wurtzite AlN (space group P6₃mc, #186), complex formed by substitutional O on the N site and H in an interstitial position, charge +1, spin 1/2, about Cs symmetry, nucleus: Al with 4 N at 1.88 to 1.90 Å, 3.96 Å from the atom with the most spin, mean of 2 alike by HSE06 (remark: this charge is never the stable one; the sign means little, as η is near 1) -> quadrupole coupling eQVzz/h of ²⁷Al 2.00 MHz, field-gradient asymmetry η 0.91